DFT results

Crystal & Space group & Case & Method & Surface formation energy [J/m²] \\
\hline
KCu3O2 & P-3m1 & (0001) surface & r²SCAN+rVV10 & 0.38 \\